DFT results

| compound | space group | method | remark | unit-cell edge length b [Å] |
|---|---|---|---|---|
| BAs | Fmm2, No. 42 | rev-vdW-DF2 | doubtful | 7.653 |